Computed values

With PBEsol, we obtain for Ta substituting for Mg in rock-salt MgSe [Fm-3m] (1 in 27) (remark: doubtful: the moment doesn't fit the electron count, so bands are partly filled on this k-mesh) a total spin moment ms of the cell of 2.75 μB and a maximum local spin moment of 1.445 μB. With PBEsol+D3, we obtain for a neutral Sr-on-Sn antisite (SrSn) in Sn2Sr6O [P2_1/c] (36-site supercell) (remark: doubtful: a missing or small moment may come from starting with too little spin, or none) a total spin moment ms of the cell of 0.000 μB and a maximum local spin moment of 0.000 μB. With optB86b-vdW, we obtain for Ag replacing Sn (AgSn) in ilmenite cadmium metastannate (doped with 25% silver) a total spin moment ms of the cell of 0.997 μB and a maximum local spin moment of 0.267 μB. With PBEsol, we obtain for P replacing S (PS) in AcCsS2 [R-3m] (1-in-14 replacement) a total spin moment ms of the cell of 1 μB and a maximum local spin moment of 0.598 μB.